When Re3Pt12Ni (P4/mmm) is calculated with r2SCAN meta-GGA, the volume is 15 Å³ per atom.

When Cd1 Cu4 Ni1 (P4/mmm, No. 123) (keeping the Pt4NiCd lattice) is calculated with DFT (PBEsol), the mean distance to the nearest neighbour is 2.594 Å and the mean distance from the Cu site to its 12 nearest neighbours is 2.738 Å.

We ran r2SCAN meta-GGA on Cs1 F6 Fe1 (R-3m, No. 166) and found that its hole mass (harmonic mean over directions) is 5.077 m_e, its elastic constant C11 is 36.56 GPa, its elastic constant C12 is 14.83 GPa, its elastic constant C13 is 5.93 GPa, its elastic constant C33 is 39.44 GPa and its elastic constant C44 is -0.15 GPa.

We ran r2SCAN meta-GGA on Cd1 Cu2 Se1 Sn1 Te3 (Ama2, No. 40) and found that its density is 5.903 g/cm³, its mean distance to the nearest neighbour is 2.562 Å, its lattice constant a is 8.719 Å, its lattice constant b is 8.698 Å and its lattice constant c is 12.17 Å.